DFT results

PBE0 gives Sn$_2$Pb$_2$SSe$_3$ in No. 156 (at p = 1.5 GPa) a computed E$_g$^dir of 1.843 eV.
r²SCAN gives NbAu$_3$Zn$_2$ in No. 123 a volume per atom of 16.3 A^3/atom.
PBEsol predicts that Hf$_2$VGe$_2$ in No. 127 has a volume per atom of 16.8 A^3/atom.
r²SCAN gives Mg$_4$SSe$_2$Te in No. 5 a volume per atom of 26.9 A^3/atom.